Ba3Sr3Sb2N2 (R-3m) was studied in r²SCAN, where its net magnetic moment equals 0.0 μB/atom.

Within r²SCAN, ScNi4Sb2 (P42/mnm) is found to have a net magnetic moment of 0.0 μB/atom.

Within r2SCAN+rVV10, M'-fergusonite holmium orthotantalate (remark: 4f moments left out) is found to have a net magnetic moment of 0.0 μB/atom.

NbO(PO4) (P4/nmm) was studied in HSE, where its net magnetic moment equals 0.0 μB/atom.

Ir4Si5 (P-4c2) was studied in r2SCAN+rVV10, where its net magnetic moment equals 0.0 μB/atom.

Within r²SCAN, Zr3Ni3N (Fd-3m) is found to have a net magnetic moment of 0.0 μB/atom.

Mn16Rh15GaSi16 (Cm) was studied in r²SCAN, where its net magnetic moment equals 1.2 μB/atom.

Within HSE, Ba3Ta2O8 (I41/a) is found to have a net magnetic moment of 0.0 μB/atom.

MnMo7Br16Cl8 (Cm) was studied in r2SCAN+U+rVV10 (remark: the magnetic order is undecided), where its net magnetic moment equals 0.0 μB/atom.

Within B3LYP, ordered Sn0.9375Si0.0625O2 (Fmmm) is found to have a net magnetic moment of 0.0 μB/atom.

ScInTe3 (R3m) was studied in r²SCAN, where its net magnetic moment equals 0.0 μB/atom.

ordered LaTe0.75S0.25 (R-3m) was studied in r2SCAN+rVV10, where its net magnetic moment equals 0.0 μB/atom.